Simulation summary

* a regular Si-Si bond with added F near the interface of SiO2 on Si0.75Ge0.25(001) strained to Si, 1.5 Å into the Si0.75Ge0.25 from interface 1: HISS (remark: one site in one model; the passivant doesn't stay bonded at the defect; the defect moves or rebonds away from this site; its depth differs with its charge; the same calculation in HSE06 missed its lab check) +1/0 trap level above the Si$_{0.75}$Ge$_{0.25}$ valence band edge 0.15 eV, 0/-1 trap level above the Si$_{0.75}$Ge$_{0.25}$ valence band edge 0.99 eV